{"formula": "Pnma Ru4Si3(001) on Fm-3m GeTe(100)", "xc": "r2SCAN+rVV10 with HSE06 band edges", "remark": "this method failed a lab check: a barrier's change between two metals on one substrate", "electron injection barrier [eV]": 0.437, "hole injection barrier [eV]": -0.155}